Crystal & Symmetry & System & Functional & Remark & Result \\
\hline
amorphous Al$_2$O$_3$ with 7.2 OH per 100 Å² of surface & - & tetrakis(dimethylamido)hafnium adsorbed on a full inhibitor layer of acetylacetone (enol) (bound by Hacac + OH* → C5H7O2* + H2O; 3.6 per nm²), 10 Pa gas pressure, 1.11 nm² cell & transition-state theory on optB88-vdW//r2SCAN+rVV10 & not checked against measurements; one patch of a glass that a learned potential made; the slab has a lower form; with estimated vibrations & log10 of the equilibrium fractional coverage by the intact molecule, ignoring reactions (250 °C) -10.3 \\
Si(100)-(2×1) with the dangling bond of every dimer atom saturated by one H & - & surface Si atom (bonded to 3 Si, and to O of the adsorbate; level with the adsorbate-free surface's top heavy atom) beside reacted acetylacetone (enol) (turned into C5H9O2 (with H from the slab, on Si)), adsorbate coverage of 0.85 per nm² & HSE06 ΔSCF on r2SCAN+rVV10 geometries & other products may be lower & core-level Si 2p3/2 binding energy (from the vacuum level of the adsorbate-free surface, calibrated to one measured line) 104.81 eV; core-level Si 2p3/2 binding-energy shift (relative to the substrate's own line) 0.90 eV \\
amorphous In-Ga oxide (In:Ga = 3:1) & - & In atom (with a share of the trapped electrons; neighbours O at 2.10, 2.14, 2.19, 2.21 and 2.32 Å; nearest metal In at 3.00 Å; 2.23 Å from the defect) at an O vacancy (charge 0; the missing O was bonded to 3 In; nearest metals In at 1.8 Å, In at 2.2 Å, In at 2.3 Å, In at 2.8 Å and Ga at 3.8 Å) & HSE06 on r2SCAN geometries & such values missed their lab check, which had only other elements; a learned potential made the glass & quadrupole coupling C_Q of ¹¹⁵In -177 MHz; field-gradient asymmetry η 0.42 \\
interstitial Se inside the layer in free-standing monolayer InSe & - & - & rev-vdW-DF2 & its spin or shape changed in this method; such values missed their lab check & transition level above valence band (+1/0) -0.21 eV; transition level below conduction band (+1/0) 1.67 eV; transition level relative to the vacuum level (+1/0) -6.37 eV \\
SiO$_2$ (amorphous, surface OH: 4.1 nm⁻²) & - & band of the bend of CH bonded to two C and Hf (the 4th highest in wavenumber of 5 such; 2 modes per cell) at the reacting site before the step O-H* + O-Hf(C5H5)(NMe2)2* → (O)2Hf(C5H5)(NMe2)* + HNMe2 (earlier: HfCp(NMe2)3 binds at O-H and loses NMe2 as HNMe2), cell area 1.5 nm² & GGA-PBEsol & not checked against measurements; one small patch, and a learned potential made the glass; rough, from few k-points & infrared intensity (per cell, summed over both in-plane directions) 2.9 km/mol \\
the aqueous reaction HF + Si(OH)3(OIn(OH)2(H2O)) → Si(OH)4 + InF(OH)2(H2O) & - & undissociated molecules at 1 mol/L in pure water, no explicit solvent & r2SCAN-D4/SMD//B3LYP-D4 & checked against only a few measurements; the continuum hydrates HF too weakly & Gibbs energy of reaction at 25 °C -31.3 kJ/mol \\
gaseous TaCl3(OSiH3) & - & name: trichloro(siloxo)tantalum & ωB97M-V//ωB97X-D3(BJ) & not checked against measurements & adiabatic ionization energy 6.60 eV \\
reaction AlH(hfac)* → AlH* + hfac* on Al-terminated θ-CuAl2(001) & - & hfac: hexafluoroacetylacetonate & optB88-vdW//rev-vdW-DF2 & this method puts whole depositions too far uphill; the surface itself rearranges & reaction energy (each species adsorbed separately) 0.00 eV \\
ion-pair production of Br⁻ and the loosely bound complex [SnH$_2$]⁺ from SnH$_2$Br by electron impact in the gas phase & - & - & CCSD(T)//ωB97X-D3(BJ) & not checked against measurements & thermochemical threshold energy at 0 K 6.73 eV \\
TiSi(210) surface reaction SiBr$_2$* → SiBr* + Br* (Si-terminated slab, cell edges b < c < a) & - & - & optB88-vdW//rev-vdW-DF2 & the same calculation in rev-vdW-DF2 missed its lab check & activation barrier from the adsorbed reactant 0.09 eV; energy of the transition state relative to the gas-phase reactant -2.55 eV \\
C$_2$H$_6$(a) → 2 CH$_3$(a) over Ru(0001) & - & - & rev-vdW-DF2 & not checked against measurements & reaction energy (each species adsorbed separately) -0.49 eV \\
pristine NiSi(010) in the Pnma setting with b as the smallest lattice parameter & - & Cl atom (in Cl4W; bonded to W; one of 2 alike) of reacted WCl6 (split into Cl4W (on Ni and Si) and 2 × Cl (on Si)), adsorbate coverage of 0.89 per nm² & PBEsol ΔSCF on r2SCAN+rVV10 geometries & its lab check passed, but had no case like this; the thin slab distorts; the surface is metastable, as it has a lower form; other products may be lower & core-level Cl 2p3/2 binding energy (from the Fermi level, calibrated to one measured line) 198.11 eV \\
electron-attachment-induced fragmentation of vapor-phase RuFCl into RuCl⁻ and neutral F & - & - & r2SCAN-D4//ωB97X-D3(BJ) & not checked against measurements & thermochemical threshold energy at 0 K 3.62 eV \\
amorphous InGaZnO$_4$ slab with an areal density of 6.9 OH per nm² & - & etch step *In + *OH + HBr(g) → *In-Br + H2O(g) (HBr turning OH into H2O, with its Br going to In), 1.16 nm² surface cell & ωB97M-V//r2SCAN+rVV10 & not checked against measurements; no saddle was found; one patch of a glass that a learned potential made; the barrier from the intact adsorbed state is unknown; the surface is metastable, as it has a lower form & overall barrier (largest rise from any state to a later one, desorption included) 0.35 eV \\
amorphous hydrogenated silicon-rich nitride (SiN:H) with 13 atomic percent hydrogen (simulation cell Si$_{52}$N$_{56}$H$_{16}$) & - & reaction Si-N + H2 → Si-H + H-N of one molecule with one Si-N bond, at one 1.79 Å bond picked as typical, with the attacked Si bonded to 1 H, 2 N and 1 Si, and the leaving N to 3 Si at angles of 108° and 115° to the bond, in the product & r2SCAN+rVV10 & the glass is a bond-switching model & Bader charge of the attacked Si 2.04 e; Bader charge of the leaving N -2.01 e; Bader charge of the molecule's attacking H -0.65 e; Bader charge of the transferred H 0.46 e \\
clean (110) surface of tungsten & - & reaction [C2H5O]* + MoOCl4 → Cl* + [C2H5O]MoOCl3 at a full inhibitor layer of ethanol (bound by EtOH → C2H5O* + ½ H2; 6.7 per nm²), 1.48 nm² supercell & r2SCAN+rVV10 & not checked against measurements; other bonds change too & reaction energy (from the separated reactants to the adsorbed products) -2.09 eV; reaction energy (from the separated reactants to the separated products) -0.31 eV \\
amorphous ternary oxide containing gallium and zinc in a mole ratio of 5 to 1 & - & Zn atom (bonded to 4 O; 3.57 Å from the defect) at an O vacancy (charge +2; the missing O was bonded to 3 Ga; nearest metals Ga at 2.3 Å, Ga at 2.3 Å, Ga at 2.6 Å, Ga at 2.8 Å and Ga at 3.5 Å) & HSE06 on r2SCAN geometries & such values missed their lab check; a learned potential made the glass & quadrupole coupling C_Q of ⁶⁷Zn -31.8 MHz \\
freestanding (011)-oriented HfO$_2$ thin film 8 cation layers thick, cut from the ferroelectric orthorhombic Pca2_1 phase & - & biaxially strained by -3%, positive and negative faces capped with OH⁻ and H⁺ respectively, 1 of each per 35 Å² cell, polar axis [001] & one-shot HSE06 on r2SCAN+rVV10 orbitals and geometries & not checked against measurements; it may have no barrier to the lower form; sensitive to the arrangement of H; only metastable; the k-mesh can miss a band edge & ionisation energy (polarization's positive face) 7.57 eV; ionisation energy (polarization's negative face) 6.89 eV; electron affinity (polarization's positive face) 2.02 eV; electron affinity (polarization's negative face) 1.34 eV; computed band gap (counting any surface states) 5.55 eV \\
e + CF$_2$ClI → F + CFClI+ + 2e (dissociative ionization, gas phase) & - & - & r2SCAN-D4//ωB97X-D3(BJ) & - & thermochemical threshold energy at 0 K 12.59 eV \\
tetragonal PbTiO$_3$ & P4mm, #99 & hafnium incorporated on the lead sublattice & r2SCAN with HSE06 band edges & a further charge may be stable & highest stable charge 2 e; lowest stable charge 0.00 e \\
asymmetric 61.9° grain boundary (1 -5 5)/(-7 -1 1) (Σ17) in CsCl-type IrAl & - & - & PBEsol + Landauer transport & the same calculation in r2SCAN missed its lab check on pure metals' clean boundaries; may not be converged & specific resistance 8.31 fΩ m²; mean electron reflection probability (incident from the (1 -5 5) grain) 72.8 %; mean electron reflection probability (incident from the (-7 -1 1) grain) 74.1 %; Landauer conductance per area 0.08836 ×10¹⁵ S/m² \\
(110) facet of CoSi$_2$, Co/Si-terminated, with adsorbed CH$_2$CHCH$_2$ & - & surface cell area 1.21 nm² & rev-vdW-DF2 & the surface itself rearranges; a forced packing, past saturation & work function (8.2 per nm²) 4.06 eV; mean Bader charge per adsorbate (8.2 per nm²) -0.77 e \\
the gas-phase dissociation PbS⁻ → Pb⁻ + S & - & - & ωB97M-V//ωB97X-D3(BJ) & not checked against measurements & dissociation energy at 0 K 4.44 eV \\
an isolated pair of neutral Cl and Zr atoms & - & lowest electronic state found, spin-unrestricted & scalar-relativistic MP2 & less sure, as one determinant describes the pair poorly; unlike r2SCAN's & net number of unpaired spins (2 Å apart) 1 \\
amorphous Ta$_2$O$_5$ with 4.7 OH per 100 Å² of surface & - & reaction [C4H9S]* + MoO2Cl2 → Cl* + [C4H9S]MoO2Cl at a full inhibitor layer of butanethiol (bound by BuSH + OH* → C4H9S* + H2O; 3.1 per nm²), 10 Pa gas pressure, 1.27 nm² cell & transition-state theory on optB88-vdW//r2SCAN+rVV10 & not checked against measurements; one patch of a glass that a learned potential made; the slab has a lower form; with estimated vibrations & Arrhenius activation energy of desorption of the gaseous product (400 °C) 1.36 eV; log10 of the rate constant of desorption of the gaseous product in s⁻¹ (400 °C) 10.3 \\
gas-phase dissociation iPrNH2⁺ → CH3CHNH2⁺ + CH3 & - & parent molecule: isopropylamine & ωB97M-V//ωB97X-D3(BJ) & not checked against measurements & dissociation energy at 0 K 0.49 eV \\
pristine cobalt (0001) substrate & - & C atom (bonded to 3 H and N; one of 4 alike) of intact adsorbed SiMe2(NMe2)2, adsorbate coverage of 1.19 per nm² & r2SCAN ΔSCF on r2SCAN+rVV10 geometries & not checked against measurements & initial-state part of the C 1s shift (relative to C bonded to 3 H and N in gaseous SiMe2(NMe2)2, after adding the adsorbate-free surface's work function) 2.08 eV \\
interstitial N inside the layer in free-standing monolayer 2H-MoTe2 & - & - & rev-vdW-DF2 & the same atoms are lower as another defect; such values missed their lab check & transition level above valence band (+1/0) 0.22 eV; transition level below conduction band (+1/0) 0.89 eV; transition level relative to the vacuum level (+1/0) -4.86 eV \\
Si$_{0.5}$Ge$_{0.5}$(100)(2×1) with two H per dimer (one on each atom) & - & etch step (*Si)2Si(OH)2 + H2O(g) → (*Si)Si(OH)3 + *SiH (H2O breaking the Si-Si back bond; once the site has reacted with 1 H2O), central Si, starting bonds to O/O/Si/Si = 1.64/1.65/2.36/2.36 Å, dissociation of the 2.36 Å bond, 1.22 nm² per cell & r2SCAN+rVV10 & one random arrangement of the alloy & Si-O distance at the transition state (a bond that the reaction forms) 1.81 Å; Si-H distance at the transition state (a bond that the reaction forms) 2.34 Å; O-H distance at the transition state (a bond that the reaction breaks) 0.98 Å; Si-Si distance at the transition state (a bond that the reaction breaks) 3.14 Å \\
one Ta dopant at a first-layer Al lattice site of the Al(111) slab & - & - & RPBE on rescaled rev-vdW-DF2 geometries & the same calculation in rev-vdW-DF2 missed its lab check on pure metals & substitution energy (Ta taken from solid Ta, Al returned to solid Al) -0.03 eV; segregation energy (from the like site 4.7 Å deep, negative if this site is favored) 0.80 eV \\
gas-phase reaction RhCp(CO)(py) → RhCp(py) + CO & - & py: pyridine & a collision-limit estimate on r2SCAN-D4//PBE0-D3(BJ) & not checked against measurements & log10 of an upper bound on the high-pressure rate constant in s⁻¹ (200 °C) -1.0; log10 of an upper bound on the high-pressure rate constant in s⁻¹ (300 °C) 2.2; log10 of an upper bound on the high-pressure rate constant in s⁻¹ (400 °C) 4.4 \\
H* on Mo(321) with 13.5 pre-adsorbed H* per nm² & - & surface cell area 1.11 nm² & rev-vdW-DF2 & - & shortest bond from adsorbate H to surface Mo 1.90 Å \\